| compound | space group | theory | calculated bandgap [eV] |
|---|---|---|---|
| monoclinic Al2Ga2S2SeTe | Pm | HSE06+D3 | 1.9 |
| BaSr2Al2SnO9 | P-3m1 | LDA | 0.0 |